Calculated properties

Formula; Space group; System; Theory; Theoretical largest E_g near the Fermi energy [eV]; Theoretical ε(lowest unoccupied) − ε(highest occupied) [eV]
TiRuO3; R-3; neutral Ru vacancy, 40-atom cell; DFT-r2SCAN; 0.391; 0.000